{"compound": "cubic Ag3TlZrS4", "space_group": "P-43m, cubic", "system": "biaxially strained by -1% in the (001) plane", "method": "LAK", "hole eff. mass (directional harmonic avg.) [m_e]": 0.852}
{"compound": "C20H20S2", "space_group": "P-1", "system": "at 2 GPa", "method": "LDA", "remark": "doubtful", "hole eff. mass (directional harmonic avg.) [m_e]": 2.502}
{"compound": "tetragonal Ba4BiTe2I", "space_group": "I4/mmm, tetragonal", "method": "LAK", "hole eff. mass (directional harmonic avg.) [m_e]": 0.389}
{"compound": "cubic Rb4MoS4", "space_group": "P-43m, cubic", "system": "sheared by +1.2% between the [110] and [001] axes", "method": "PBEsol", "remark": "doubtful: the gap is so narrow that the bands may be inverted", "hole eff. mass (directional harmonic avg.) [m_e]": 1.977}
{"compound": "C4H6N4O3S2", "space_group": "P-1", "system": "at 3 GPa", "method": "rVV10", "remark": "doubtful", "hole eff. mass (directional harmonic avg.) [m_e]": 4.384}
{"compound": "tetragonal Sr2Sc2O5", "space_group": "P4/mmm, tetragonal", "method": "v2-sregTM", "remark": "doubtful", "hole eff. mass (directional harmonic avg.) [m_e]": 1.175}
{"compound": "Sn3S4Se2", "system": "freestanding sheet, isotropic in-plane strain of +3%", "method": "r2SCAN", "hole eff. mass (directional harmonic avg.) [m_e]": 0.463, "E_strain [meV per atom]": 19.19, "mean in-plane stress (σ_xx + σ_yy)/2 (negative in compression) [N/m]": 2.429}
{"compound": "KRb5Ag2Br4", "space_group": "C2/m", "system": "-2.25% uniaxial strain along [100], other dimensions held", "method": "PBEsol", "remark": "doubtful", "hole eff. mass (directional harmonic avg.) [m_e]": 1.420}
{"compound": "27R-SiC", "space_group": "R3m", "method": "GFN1-xTB (tight binding)", "hole eff. mass (directional harmonic avg.) [m_e]": 1.049, "measured": "SiC (6H, P63mc): hole mass 1 m_e (p-type, Hall measurements)"}
{"compound": "trigonal In3GaSe4", "space_group": "P3m1, trigonal", "method": "r2SCAN+D3(BJ)", "hole eff. mass (directional harmonic avg.) [m_e]": 0.235}
{"compound": "SiP2O6F2", "space_group": "P-3", "system": "+1.5% biaxial strain in the (0001) plane, other dimensions held", "method": "HLE16", "remark": "doubtful", "hole eff. mass (directional harmonic avg.) [m_e]": 3.339}
{"compound": "HgGa4As4S", "space_group": "R3m", "system": "-2.4% biaxial strain in the (10-10) plane", "method": "r2SCAN", "hole eff. mass (directional harmonic avg.) [m_e]": 0.137, "E_strain [meV per atom]": 13.06, "direction-averaged in-plane stress σ_ip (positive for tension) [GPa]": -3.734}
{"compound": "monoclinic SrGe2I6", "space_group": "C2/m, monoclinic", "method": "rev-vdW-DF2", "remark": "doubtful: two programs disagree under rev-vdW-DF2", "hole eff. mass (directional harmonic avg.) [m_e]": 1.103}
{"compound": "trigonal Cd2PbSe2Te", "space_group": "P3m1, trigonal", "system": "in the Cd2HgSe2Te lattice", "method": "LDA", "hole eff. mass (directional harmonic avg.) [m_e]": 0.399}
{"compound": "Ga2S3", "space_group": "Cm", "system": "-0.8% uniaxial strain along [001]", "method": "LMBJ", "remark": "doubtful", "hole eff. mass (directional harmonic avg.) [m_e]": 1.354}
{"compound": "C22H12S2", "space_group": "P21", "system": "at 2 GPa", "method": "r2SCAN+D3(BJ)", "hole eff. mass (directional harmonic avg.) [m_e]": 1.921}
{"compound": "monoclinic C8H18N2Te4", "space_group": "C2/m, monoclinic", "system": "under 2 GPa", "method": "TASK", "hole eff. mass (directional harmonic avg.) [m_e]": 4.402}
{"compound": "monoclinic IrSbSe", "space_group": "P21/c, monoclinic", "method": "r2SCAN", "hole eff. mass (directional harmonic avg.) [m_e]": 0.331}
{"compound": "orthorhombic Ag3PS4", "space_group": "Pmn21, orthorhombic", "system": "sheared by +4.5% between the [001] and [010] axes", "method": "PBEsol", "hole eff. mass (directional harmonic avg.) [m_e]": 0.804, "E_strain [meV per atom]": 1.744, "shear stress [GPa]": 0.603}
{"compound": "triclinic AlGa3PAs2Sb", "space_group": "P1, triclinic", "method": "r2SCAN", "hole eff. mass (directional harmonic avg.) [m_e]": 0.170}
{"compound": "monoclinic PbMgSSe", "space_group": "Cm, monoclinic", "method": "r2SCAN", "hole eff. mass (directional harmonic avg.) [m_e]": 0.359}
{"compound": "cubic BaZrIrAl", "space_group": "F-43m, cubic", "method": "mTASK", "remark": "doubtful: the gap is so narrow that the bands may be inverted", "hole eff. mass (directional harmonic avg.) [m_e]": 0.204}
{"compound": "orthorhombic BaSi2", "space_group": "Pnma, orthorhombic", "system": "biaxially strained by +3.6% in the (100) plane", "method": "PBEsol", "hole eff. mass (directional harmonic avg.) [m_e]": 0.502, "E_strain [meV per atom]": 14.62, "direction-averaged in-plane stress σ_ip (positive for tension) [GPa]": 2.232}
{"compound": "rhombohedral RbBrCl2", "space_group": "R-3m, rhombohedral", "system": "biaxially strained by +1% in the (0001) plane", "method": "PBEsol", "hole eff. mass (directional harmonic avg.) [m_e]": 1.851, "E_strain [meV per atom]": 0.005, "direction-averaged in-plane stress σ_ip (positive for tension) [GPa]": 0.299}